Calculated properties

Compound; Space group; Case; Functional; Remark; Result
Ti3B2; P4/mbm; (100) surface, ending in Ti over B; DFT (r2SCAN); -; average surface stress (f_xx + f_yy)/2 (positive in tension) 1.7 N/m
ScInTe3; Cmc21; nitrogen on the tellurium site, site 4a at 0 0.4 0.69, in the growth that favours it most; r2SCAN+rVV10 with HSE06 band edges; -; "formation energy E_f of the defect with charge 0 for a Fermi level at the top of the valence band 2.12 eV; formation energy E_f of the defect with charge -1 for a Fermi level at the top of the valence band 2.15 eV"
ZnIn2TeSe3; P1; zinc vacancy; r2SCAN+rVV10 with HSE06 band edges; -; "ZPL energy for electron capture by the -1 charge state 0.70 eV; structural relaxation energy after a defect of charge -1 captures an electron 0.28 eV; ⟨ħω⟩ (e⁻ capture, initial q = -1) 18 meV; lower bound on the electron–phonon coupling strength (Huang–Rhys S) for electron capture at defect charge -1 15.6; classical barrier for nonradiative electron capture in the -1 charge state 0.16 eV; emission peak energy for radiative electron capture in charge state -1 0.42 eV"
K2AuP; Cmcm; Ba on Au's site; r2SCAN+rVV10 with HSE06 band edges; -; "(+/0) level relative to the valence band maximum 1.43 eV; donor ionization energy (+/0) 0.06 eV"
(001) UMn2Si2 surface; I4/mmm; terminated by a half layer of U, with Si beneath; DFT (r2SCAN); -; surface energy γ 1.96 J/m^2
monoclinic zirconium(IV) oxide; -; defect pair of tantalum on the zirconium site and magnesium on the zirconium site; hybrid DFT (HSE06); the host may rearrange around Mg_Zr–Ta_Zr(+2); M_tot (q = +2) 1 μB
La2W2Si2C; C2/m; (20-1) surface, ending in half a plane of C over La; DFT (r2SCAN); -; electron work function 2.52 eV
Sc2WO6; P42/mnm; oxygen self-interstitial; r2SCAN with HSE06 band edges; further charges may be stable; "(0/2-) level relative to the valence band maximum 1.98 eV; (0/2-) level's depth below the conduction band minimum 1.96 eV"